Simulation summary

[r2SCAN+rVV10 with HSE06 band edges] NbRuSb(110) [F-43m] covered by GeTe(11-20) [R3m] (remark: this method missed its lab check): valence band offset ΔE_v (positive if lower in the substrate) = 0.46 eV, conduction band offset ΔE_c (positive if lower in the substrate) = 0.07 eV
[r2SCAN+rVV10] film of Bi2Ru2O7(100) [Fd-3m] on TaP(001) [I41md] (remark: the work of separation and contact potential missed their lab checks): work of separation per unit area = 2.59 J/m², CPD = 0.53 eV